Computed values

Compound & Space group & Case & Functional & Remark & Result & experimental value \\
\hline
CaNiAgGe (101) & P4/nmm, #129 & 11.0 Å thick film & DFT-r2SCAN & - & work function 3.44 eV & - \\
CuAu-ordered copper indium sulfide & - & - & EV93 & - & theoretical widest gap near the Fermi level 0.446 eV; theoretical gap between filled and empty levels 0.446 eV & CuInS2 (chalcopyrite, I-42d): band gap 1.55 eV \\
Zr$_{3}$Ag$_{5}$ & - & slab cut parallel to the (110) plane, thickness ~7 Å, Au replacing the outermost Ag atoms & MS1 & - & work function 4.21 eV & - \\
Pb$_{2}$CdO$_{2}$Cl$_{2}$ & C2/m, #12 & - & r²SCAN+rVV10 & - & electron effective mass 0.49 electron masses & - \\
Al$_{7}$P$_{2}$As$_{3}$Sb$_{2}$ & R3m, #160 & $\mathrm{C_{P}}$ center (site 2 of 2), substitution level 1/8 & MACE-MPA-0 (machine-learned potential) & - & substitution energy 2.18 eV & - \\
Ga$_{6}$Te$_{3}$SeS$_{2}$ & Cm, #8 & isolated sheet, layer count 1 & rVV10 & doubtful & electron affinity 3.97 eV & - \\
Ag$_{2}$ZnBr$_{4}$ & P$\bar{4}$2m, #111 & - & PET-OMat-S+D3(BJ) (machine-learned potential) & - & volume 29.1 Å³ per atom & - \\
GaO & - & (110) film, about 9 Å thick, with In for the outermost Ga & N12 & - & work function 4.48 eV & - \\